{"compound": "ordered PbSe0.5Te0.5", "space_group": "No. 156", "method": "AFQMC", "energy of cohesion [eV/atom]": 3.146}
{"compound": "Fe2Si", "space_group": "No. 164", "method": "r2SCAN", "density of states N(E) averaged over approximately EF ± 0.2 eV [states/eV per atom]": 0.367, "DOS spin polarization near EF [%]": 66.29, "maximum local spin moment [μ_B]": 2.755}